Q: What does r2SCAN give for a neutral Pt vacancy in TiPtAu (I4mm) (27-atom cell) (remark: doubtful: the average over energy may be far from the value at the Fermi level itself, and can even change the other way)?
A: The D(E) averaged from about 0.4 eV below to about 0.4 eV above E_F is 0.437 states/eV per atom.

Task: estimate the r2SCAN+D3(BJ) result for In substituting for Zr (site 1 of 2) in HfZrSe2Te2 (P3m1) (1 in 6).
Answer: D(E) averaged from about 0.4 eV below to about 0.4 eV above E_F 0.184 states/eV per atom

Q: What does r2SCAN give for an Y_In[0] center in LaY2In6 (P6/mmm) (supercell size: 27 atoms)?
A: The D(E) averaged from about 0.4 eV below to about 0.4 eV above E_F is 0.428 states/eV per atom.

Task: estimate the r2SCAN+rVV10 result for an Al_Co center in CoPdNi2 (P4/mmm) (site fraction 1/8).
Answer: D(E) averaged from about 0.4 eV below to about 0.4 eV above E_F 0.982 states/eV per atom, spin polarisation near the Fermi level -64.93 %, net spin magnetic moment per cell 25.75 μB and maximum spin magnetic moment on a single atom 2.075 μB

Task: estimate the r2SCAN-L result for Mg3AlSc2Cd2 (Immm).
Answer: D(E) averaged from about 0.4 eV below to about 0.4 eV above E_F 0.501 states/eV per atom

Q: What does r2SCAN give for an Au_Cu center (site 3 of 3) in AgCu3Zn4 (P4/mmm) (site fraction 1/12)?
A: The D(E) averaged from about 0.4 eV below to about 0.4 eV above E_F is 0.242 states/eV per atom.

Q: What does WC give for Ni5AgIn9 (P31m)?
A: The D(E) averaged from about 0.4 eV below to about 0.4 eV above E_F is 0.320 states/eV per atom.

Q: What does PBEsol give for Ge substituting for Ga (8-fold site) in Y2Pt4ZnGa3 (C222) (1 in 9)?
A: The D(E) averaged from about 0.4 eV below to about 0.4 eV above E_F is 0.488 states/eV per atom.